crystal  system  method  Bader charge of Ru (ground state) [e]  Bader charge of Ru (with the core hole, counting its charge) [e]
clean (0001) surface of ruthenium  surface Ru atom (bonded to 9 Ru, and to N of the adsorbate; 0.1 Å above the adsorbate-free surface's top heavy atom; one of 2 alike) beside intact adsorbed SiMe2(NMe2)2, adsorbate coverage of 0.99 per nm²  r2SCAN on r2SCAN+rVV10 geometries  0.07  -0.20